Mg2OsRuO8 in P2 / DFT-HSE06 (remark: doubtful) / total magnetic moment per atom: 0.17 μB per atom
Ga<sub>3</sub>Mg (1 1 1) surface in Pm-3m, no. 221, 7.2 Å film / BEEF-vdW / calculated band gap E<sub>g</sub>: 0.00 eV
Pb<sub>2</sub>Ru in I4/mcm, no. 140 / OFR2 / average volume per atom: 21.4 A^3/atom
In2Ga4AlSb7 in Imm2, neutral Sb vacancy (next to 1 Al and 3 Ga), 28-atom cell, from the pure elements / DFT-HSE06 (remark: doubtful: it includes the strain energy of another functional's geometry) / energy of formation: 3.39 eV
Rb2PdF3Cl in Amm2, (110) surface, 7.1 Å film / HISS / E<sub>vac</sub> − E<sub>VBM</sub>: 6.89 eV
Ti<sub>3</sub>Zr<sub>3</sub>SiAs<sub>2</sub> in P31m, no. 157, As-site Bi (Bi<sub>As</sub>), 1 in 6 / DFT (LDA) / density of states within about 0.4 eV of the Fermi energy: 0.625 states/eV per atom
AlAg<sub>2</sub> (0 0 1) surface in C2/c, no. 15, 9.2 Å film / DFT-r2SCAN / density of states within about 0.2 eV of the Fermi energy: 0.343 states/eV per atom
Bi<sub>4</sub>Pd<sub>3</sub>NiZr<sub>4</sub> in Fmm2, no. 42 / rev-vdW-DF2 / formation energy: -0.44 eV/atom
Hg<sub>4</sub>BeTe<sub>5</sub> in Cm, no. 8 / DFT-PBEsol / bulk modulus: 44 GPa
Nb<sub>4</sub>N<sub>5</sub> (1 0 0) surface in I4/m, no. 87, 10.2 Å film / DFT-r2SCAN / γ<sub>surf</sub>: 1.94 J/m²
Mn5Si3 in P63/mcm, Co substituting for Mn (15-fold site), 1 in 20 / DFT-HSE06 (remark: doubtful: the cells may be in different spin or electronic states, so their differences needn't come from the stated change) / cell spin magnetic moment: 64.42 μB
PtCo (1 0 1) surface in I4<sub>1</sub>/amd, no. 141, 10.0 Å film / DFT-PBEsol / γ<sub>surf</sub>: 2.90 J/m²